When Ir at the Zr position in monoclinic ZrO$_{2}$ (charge +2, spin 3/2, about C1 symmetry, nucleus: O with 1 Ir at 1.94 Å and 3 Zr at 2.29 to 2.67 Å, 1.94 Å from the atom with the most spin) is calculated with PBEsol on HSE06 geometries, the isotropic hyperfine parameter a for ¹⁷O is -3.13 MHz, the ¹⁷O anisotropic hfi parameter (A∥ − a)/2 is 6.37 MHz, the ¹⁷O quadrupolar coupling constant C$_{Q}$ is -3.90 MHz and the Voronoi spin population of the atom is 0.247 electrons. When Nb on Hf's site next to Sn on Hf's site in monoclinic HfO2 (P21/c) (charge -2, spin 1/2, about C1 symmetry, nucleus: O with 1 Hf at 2.01 Å, 1 Nb at 2.02 Å and 1 Sn at 2.25 Å, 2.02 Å from the atom with the most spin) is calculated with r2SCAN on HSE06 geometries (remark: in a test radical the isotropic part was over 25% off the all-electron value), the isotropic hyperfine parameter a for ¹⁷O is 1.05 MHz and the ¹⁷O anisotropic hfi parameter (A∥ − a)/2 is -4.50 MHz. We ran PBEsol on HSE06 geometries on a defect pair of Si at the Al position and Ca at the Al position in corundum (Al$_{2}$O$_{3}$) (charge +1, spin 1/2, about C1 symmetry, nucleus: O with 3 Al at 1.86 to 1.94 Å, 1 O at 2.12 Å and 1 Ca at 2.13 Å, 2.12 Å from the atom with the most spin) and found that its isotropic hyperfine parameter a for ¹⁷O is -47.7 MHz, its ¹⁷O anisotropic hfi parameter (A∥ − a)/2 is -58.8 MHz, its ¹⁷O quadrupolar coupling constant C$_{Q}$ is -4.76 MHz and its Voronoi spin population of the atom is 0.363 electrons.